{"compound": "Fe11Ti4O20", "space_group": "C2/c, No. 15", "system": "transition: Curie", "method": "r2SCAN+U fit to orders", "mean-field Curie temperature by the fit to orders [K]": 434, "Curie-Weiss temperature by the fit to orders [K]": -148, "magnon bandwidth by the fit to orders [meV]": 99, "spin-wave stiffness by the fit to orders [meV Å²]": 50}
{"compound": "AlCr7O12", "space_group": "P3, No. 143", "system": "transition: Curie", "method": "r2SCAN+U fit to orders", "mean-field Curie temperature by the fit to orders [K]": 885, "Curie-Weiss temperature by the fit to orders [K]": -384}
{"compound": "Ca6La2NiMn3Ge4O24", "space_group": "R-3", "system": "transition: Curie", "method": "r2SCAN fit to orders", "mean-field Curie temperature by the fit to orders [K]": 217, "Curie-Weiss temperature by the fit to orders [K]": 170, "magnon bandwidth by the fit to orders [meV]": 160, "spin-wave stiffness by the fit to orders [meV Å²]": 33}
{"compound": "La2W2O7", "space_group": "I41/a, No. 88", "system": "transition: Curie", "method": "r2SCAN+U fit to orders", "mean-field Curie temperature by the fit to orders [K]": 232, "Curie-Weiss temperature by the fit to orders [K]": 232, "magnon bandwidth by the fit to orders [meV]": 88, "spin-wave stiffness by the fit to orders [meV Å²]": 141}
{"compound": "Mn3Te4", "space_group": "Fd-3m, No. 227", "system": "transition: Curie", "method": "r2SCAN fit to orders", "remark": "from a doubtful fit", "mean-field Curie temperature by the fit to orders [K]": 608, "Curie-Weiss temperature by the fit to orders [K]": 489, "magnon bandwidth by the fit to orders [meV]": 111, "spin-wave stiffness by the fit to orders [meV Å²]": 317}